Simulation summary

Formula	Space group	System	Theory	Remark	Result
ordered La4Si0.5Ge2.5	I-4	substitutional Ga impurity at the Ge site (Ga(Ge)) (site 2 of 2), sublattice concentration 1/10	r2SCAN	-	a 9.396 angstrom; unit-cell parameter c 9.379 angstrom; ⟨d⟩ from the doped site to its 8 NNs 3.284 angstrom; relative variation of the volume per atom 0.020 %
Ti2TaRu6Al3	P-3m1	-	AM05	-	average DOS within approximately ±0.4 eV of the Fermi level 0.689 states/eV per atom
Bi5SbS4Te5	Cm	nanosheet, 1 monolayer	r2SCAN	-	conduction band minimum below the vacuum level 4.6 eV
CsLu2Br7	Cmmm	-	r2SCAN	-	mass density 4.957 g/cm3; average nearest-neighbor distance 2.908 angstrom; a 8.840 angstrom; lattice parameter b 14.37 angstrom; unit-cell parameter c 5.497 angstrom; average bond length from Lu to its 7 closest atoms 2.828 angstrom
(11-20) NiCuF6 surface	R-3	4.9 Å thick film	r2SCAN	-	total magnetic moment per atom 0.4 Bohr magnetons per atom
(100) HfCu4Zn4 surface	I4/mmm	12.6 Å thick film	PBEsol	-	electron work function 4.8 eV
Hf4Se5Te3	Pm	neutral H interstitial, 24-atom cell, from the pure elements	HSE06+D3(BJ)	doubtful: it includes the strain energy of another functional's geometry	defect formation energy 1.2 eV
(100) Pd7AlGe2 surface	I4/mmm	8.0 Å thick film	LDA	-	average DOS within approximately ±0.2 eV of the Fermi level 0.377 states/eV per atom
Ir4RhAl5	P4/mmm	-	WC	-	average DOS within approximately ±0.2 eV of the Fermi level 0.246 states/eV per atom
GdNbO4	C2/c	Eu substituting for Gd, 1 in 4	LDA	doubtful	net magnetic moment of the simulation cell (spin only) 1 Bohr magnetons; largest single-site spin moment (m_max) 6.907 Bohr magnetons
Sr2ZnO2I2	C2/m	substitutional Al impurity at the Zn site (Al(Zn)), sublattice concentration 1/6	DD-r2SCANH	-	calculated E_LUMO − E_HOMO 2.629 eV; net magnetic moment of the simulation cell (spin only) 1 Bohr magnetons; largest single-site spin moment (m_max) 0.153 Bohr magnetons
IrRhZnSi	F-43m	(110) surface, 6.3 Å film	HSE06	-	calculated band gap Eg 0.0 eV